A surface Ru atom (bonded to 6 Al and 4 Ru, and to 2 I and Ti of the adsorbate; 0.4 Å above the adsorbate-free surface's top heavy atom) beside intact adsorbed TiI4 on bare (110) face of RuAl (surface coverage 1.00 nm⁻²) was studied in r2SCAN ΔSCF on r2SCAN+rVV10 geometries (remark: its lab check passed, but had no case like this; partly dissociated, with a bond stretched by over 18%; at best metastable, as a reacted form is lower), where its Ru 3d5/2 binding energy shift relative to the substrate peak equals 0.39 eV, its initial-state Ru 3d5/2 chemical shift referenced to the substrate signal equals 0.54 eV and its final-state (screening) contribution to the Ru 3d5/2 binding energy shift from the substrate line equals -0.15 eV.